crystal, space group, method, remark, net moment [μB per atom]
NaGdOs3Si3, P4/nmm, BEEF-vdW, the magnetic order is undecided, 0.00